First-principles data

r2SCAN meta-GGA predicts that Fe₂Co (space group P3̄m1) has an unscreened Drude plasma frequency ħω_p of 6.18 eV, a lowest plasmon excitation energy of 6.99 eV, a Q_LSP (−ε′/ε″) at 633 nm of 0.03, a solar absorptance of an opaque sample of 38 %, a light transmittance τv of a 10 nm layer of 22 % and a width of the hyperbolic region of 0.00 eV.
r2SCAN meta-GGA gives Cu₅Ag (space group Pmmm) an unscreened Drude plasma frequency ħω_p of 8.62 eV, a minimum Drude plasma frequency over polarization directions of 8.43 eV, a Q_LSP (−ε′/ε″) at 633 nm of 1.4, a solar absorptance of an opaque sample of 19 %, a light transmittance τv of a 10 nm layer of 42 % and a width of the hyperbolic region of 0.00 eV.
r2SCAN meta-GGA predicts that ScFe2RuC (space group P4/mmm) has an unscreened Drude plasma frequency ħω_p of 3.06 eV, a minimum Drude plasma frequency over polarization directions of 2.27 eV, a lowest plasmon excitation energy of 11.40 eV, a solar absorptance of an opaque sample of 49 %, a light transmittance τv of a 10 nm layer of 26 % and a width of the hyperbolic region of 0.00 eV.
r2SCAN meta-GGA predicts that Y₂VRu₃ (space group Cmmm) has an unscreened Drude plasma frequency ħω_p of 4.24 eV, a minimum Drude plasma frequency over polarization directions of 4.06 eV, a lowest plasmon excitation energy of 11.39 eV, a Q_LSP (−ε′/ε″) at 633 nm of 0.11, a solar absorptance of an opaque sample of 39 % and a light transmittance τv of a 10 nm layer of 16 %.
r2SCAN meta-GGA gives HfNb (space group P4/nmm) an unscreened Drude plasma frequency ħω_p of 5.80 eV, a minimum Drude plasma frequency over polarization directions of 4.31 eV, a lowest plasmon excitation energy of 8.58 eV, a Q_LSP (−ε′/ε″) at 633 nm of 0.46, a solar absorptance of an opaque sample of 35 % and a light transmittance τv of a 10 nm layer of 29 %.
r2SCAN meta-GGA gives HfMoFe4 (space group F-43m) an unscreened Drude plasma frequency ħω_p of 3.11 eV, a lowest plasmon excitation energy of 9.20 eV, a Q_LSP (−ε′/ε″) at 633 nm of 0.07, a solar absorptance of an opaque sample of 38 %, a light transmittance τv of a 10 nm layer of 15 % and an average interband ε₂ between 800 and 2500 nm of 48.
r2SCAN meta-GGA predicts that LuMo6Se8 (space group R-3) has an unscreened Drude plasma frequency ħω_p of 1.28 eV, a minimum Drude plasma frequency over polarization directions of 0.84 eV, a lowest plasmon excitation energy of 21.43 eV, a solar absorptance of an opaque sample of 60 %, a light transmittance τv of a 10 nm layer of 26 % and a width of the hyperbolic region of 0.00 eV.
r2SCAN meta-GGA predicts that ScZr₁₂In₃ (space group P4/mmm) has an unscreened Drude plasma frequency ħω_p of 2.68 eV, a minimum Drude plasma frequency over polarization directions of 2.34 eV, a lowest plasmon excitation energy of 15.78 eV, a Q_LSP (−ε′/ε″) at 633 nm of 0.23, a solar absorptance of an opaque sample of 38 % and a light transmittance τv of a 10 nm layer of 23 %.
r2SCAN meta-GGA gives HfTiMnCo (space group F-43m) an unscreened Drude plasma frequency ħω_p of 3.29 eV, a lowest plasmon excitation energy of 15.09 eV, a solar absorptance of an opaque sample of 43 %, a light transmittance τv of a 10 nm layer of 17 % and an average interband ε₂ between 800 and 2500 nm of 39.
r2SCAN meta-GGA gives LaYCu₂ (space group Amm2) an unscreened Drude plasma frequency ħω_p of 3.29 eV, a minimum Drude plasma frequency over polarization directions of 2.90 eV, a lowest plasmon excitation energy of 11.94 eV, a Q_LSP (−ε′/ε″) at 633 nm of 0.63, a solar absorptance of an opaque sample of 38 % and a light transmittance τv of a 10 nm layer of 38 %.
r2SCAN meta-GGA gives Sc2HfIr3 (space group Cmmm) an unscreened Drude plasma frequency ħω_p of 5.17 eV, a minimum Drude plasma frequency over polarization directions of 3.09 eV, a lowest plasmon excitation energy of 13.44 eV, a Q_LSP (−ε′/ε″) at 633 nm of 0.25, a solar absorptance of an opaque sample of 41 % and a light transmittance τv of a 10 nm layer of 34 %.
r2SCAN meta-GGA gives HfCoPt₂ (space group I4/mmm) an unscreened Drude plasma frequency ħω_p of 4.62 eV, a minimum Drude plasma frequency over polarization directions of 4.13 eV, a lowest plasmon excitation energy of 14.43 eV, a solar absorptance of an opaque sample of 47 %, a light transmittance τv of a 10 nm layer of 20 % and a width of the hyperbolic region of 0.00 eV.
r2SCAN meta-GGA predicts that TiAuZn₂ (space group F4̄3m) has an unscreened Drude plasma frequency ħω_p of 4.32 eV, a lowest plasmon excitation energy of 13.46 eV, a solar absorptance of an opaque sample of 49 %, a light transmittance τv of a 10 nm layer of 34 % and an average interband ε₂ between 800 and 2500 nm of 22.
r2SCAN meta-GGA predicts that La4PdIn (space group C2/c) has an unscreened Drude plasma frequency ħω_p of 2.12 eV, a minimum Drude plasma frequency over polarization directions of 1.94 eV, a lowest plasmon excitation energy of 10.82 eV, a Q_LSP (−ε′/ε″) at 633 nm of 0.39, a solar absorptance of an opaque sample of 36 % and a light transmittance τv of a 10 nm layer of 25 %.
r2SCAN meta-GGA predicts that Nb10Si3B3 (space group Fmm2) has an unscreened Drude plasma frequency ħω_p of 2.66 eV, a minimum Drude plasma frequency over polarization directions of 2.61 eV, a lowest plasmon excitation energy of 21.04 eV, a solar absorptance of an opaque sample of 44 %, a light transmittance τv of a 10 nm layer of 22 % and a width of the hyperbolic region of 0.00 eV.
r2SCAN meta-GGA predicts that CaLaPt₁₀Sb₂ (space group R3̄) has an unscreened Drude plasma frequency ħω_p of 2.43 eV, a minimum Drude plasma frequency over polarization directions of 2.28 eV, a lowest plasmon excitation energy of 12.35 eV, a solar absorptance of an opaque sample of 40 %, a light transmittance τv of a 10 nm layer of 18 % and a width of the hyperbolic region of 0.00 eV.
r2SCAN meta-GGA predicts that Ta2Ni3Ga (space group P63/mmc) has an unscreened Drude plasma frequency ħω_p of 3.22 eV, a minimum Drude plasma frequency over polarization directions of 3.00 eV, a lowest plasmon excitation energy of 8.33 eV, a solar absorptance of an opaque sample of 39 %, a light transmittance τv of a 10 nm layer of 19 % and a width of the hyperbolic region of 0.00 eV.
r2SCAN meta-GGA gives NiInGa (space group F-43m) an unscreened Drude plasma frequency ħω_p of 8.03 eV, a lowest plasmon excitation energy of 13.57 eV, a Q_LSP (−ε′/ε″) at 633 nm of 0.31, a solar absorptance of an opaque sample of 29 %, a light transmittance τv of a 10 nm layer of 32 % and an average interband ε₂ between 800 and 2500 nm of 14.
r2SCAN meta-GGA predicts that Sr2In2Al (space group C2/m) has an unscreened Drude plasma frequency ħω_p of 2.68 eV, a minimum Drude plasma frequency over polarization directions of 1.64 eV, a lowest plasmon excitation energy of 10.93 eV, a solar absorptance of an opaque sample of 45 %, a light transmittance τv of a 10 nm layer of 21 % and a width of the hyperbolic region of 0.00 eV.
r2SCAN meta-GGA gives La₅YAl₆ (space group Immm) an unscreened Drude plasma frequency ħω_p of 2.87 eV, a minimum Drude plasma frequency over polarization directions of 2.67 eV, a lowest plasmon excitation energy of 12.21 eV, a Q_LSP (−ε′/ε″) at 633 nm of 0.21, a solar absorptance of an opaque sample of 38 % and a light transmittance τv of a 10 nm layer of 18 %.
r2SCAN meta-GGA predicts that NaNbB₄ (space group P6/mmm) has an unscreened Drude plasma frequency ħω_p of 2.96 eV, a minimum Drude plasma frequency over polarization directions of 1.12 eV, a lowest plasmon excitation energy of 7.98 eV, a solar absorptance of an opaque sample of 55 %, a light transmittance τv of a 10 nm layer of 36 % and a width of the hyperbolic region of 0.00 eV.
r2SCAN meta-GGA predicts that Hf₃ZrZnGa₁₁ (space group P4mm) has an unscreened Drude plasma frequency ħω_p of 4.59 eV, a minimum Drude plasma frequency over polarization directions of 3.23 eV, a lowest plasmon excitation energy of 15.14 eV, a solar absorptance of an opaque sample of 40 %, a light transmittance τv of a 10 nm layer of 12 % and a width of the hyperbolic region of 0.00 eV.
r2SCAN meta-GGA gives Ba₃Mg₉Ag₂ (space group Immm) an unscreened Drude plasma frequency ħω_p of 3.19 eV, a minimum Drude plasma frequency over polarization directions of 2.87 eV, a lowest plasmon excitation energy of 9.01 eV, a Q_LSP (−ε′/ε″) at 633 nm of 1.1, a solar absorptance of an opaque sample of 28 % and a light transmittance τv of a 10 nm layer of 40 %.
r2SCAN meta-GGA gives V₃Mo₃Al₂ (space group R32) an unscreened Drude plasma frequency ħω_p of 2.41 eV, a lowest plasmon excitation energy of 21.07 eV, a solar absorptance of an opaque sample of 38 %, a light transmittance τv of a 10 nm layer of 14 %, a width of the hyperbolic region of 0.00 eV and an average interband ε₂ between 800 and 2500 nm of 55.